{"compound": "potassium hexachlorotellurate", "space_group": "Fm-3m", "system": "pressurized to 1 GPa", "method": "HSEsol", "calculated band gap E_g [eV]": 2.97}
{"compound": "TiSnBa2O6", "space_group": "P4/mmm", "method": "rSCAN", "calculated band gap E_g [eV]": 2.92}